Calculated properties

1. α-cristobalite SiO2(101) with 4.9 single silanols per nm², band of the skeletal bend at CH bonded to two C and Ru (mixed with the bend of CH bonded to two C and Ru; skeletal bend at Ru bonded to five C and two O; the higher in wavenumber of 2 such; one mode per cell) at the reacting site before the step O-Ru(EtCp)* + N2H4 → O-Ru(NHNH2)* + EtCpH (earlier: Ru(EtCp)(dmpd) binds at O-H and loses dmpd as Hdmpd; dmpd = 2,4-dimethylpentadienyl), 1.6 nm² cell: GGA-PBEsol (remark: not checked against measurements; another conformer than in r2SCAN+rVV10; rough, from few k-points) in-plane IR intensity per cell (x + y) 0.0 km/mol